V3SiC (space group #63); r2SCAN; atomic volume: 11 Å³/atom
Zn2Ge2AsP3 (space group C2); r²SCANh; atomic volume: 20 Å³/atom